First-principles data

The recoil ejection of SiF from the surface of Si(100)-(2×1), with one Cl on each dimer atom, then modified (Cl replaced by F: 3.4 per nm²) (kick along the outward normal to the group SiF as a whole, which has 3 Si-Si bonds to the surface and whose Si lies 1.93 Å below the highest atom, 1.18 nm² cell at 0 K, one trajectory after a recoil of 8.091 eV) was studied in r2SCAN molecular dynamics, where its pull-back force on SiF at 112.05 fs equals 0.57 eV/Å and its pull-back force on SiF at 141.48 fs equals 0.36 eV/Å. The recoil ejection of SiF from the surface of β-Si3N4(0001) with 6.0 F and 6.0 NH per nm² (kick 25° from the outward normal at a random open azimuth to the group SiF as a whole, which has 3 Si-N bonds to the surface and whose Si lies 1.28 Å below the highest atom, 1.50 nm² cell at 0 K, one trajectory after a recoil of 21.89 eV) was studied in r2SCAN molecular dynamics, where its pull-back force on SiF at 6.69 fs equals 7.06 eV/Å, its pull-back force on SiF at 12.6 fs equals 8.05 eV/Å, its pull-back force on SiF at 21.06 fs equals 5.22 eV/Å, its pull-back force on SiF at 30.51 fs equals 4.26 eV/Å, its pull-back force on SiF at 41.41 fs equals 2.83 eV/Å and its pull-back force on SiF at 54.11 fs equals 2.55 eV/Å.